Simulation summary

| crystal | symmetry | functional | remark | mixing enthalpy with respect to Cm InGaO3 and Cm ScGaO3 [meV per atom] |
|---|---|---|---|---|
| Ga2InScO6 | Cm, monoclinic | GGA-PBE | doubtful: it includes the strain energy of another functional's geometry | 7.206 |